Simulation summary

## rhombohedral MoS2, molybdenum-site iridium (Ir(Mo))
G0W0@r²SCAN + r²SCAN+rVV10 relaxation energies results
remark: spin-orbit coupling matters here, and is left out; less sure for a partly filled d or f shell; not converged with the cell's size; not checked against measurements
(+1/0) charge transition level above the VBM: 0.46 eV
(0/−1) charge transition level above the VBM: 0.74 eV

## anatase TiO2 in I41/amd, N on O's site, net spin 0 μB at charge +1 and 1 μB at charge 0, in a metastable form at charge +1
r²SCAN results
remark: one charge is never the lowest (negative U); a lower electronic state was found; the host itself traps this carrier about as well; this method missed its lab check
(+1/0) charge transition level above the VBM: 0.04 eV
(+1/0) charge transition level below the CBM: 2.49 eV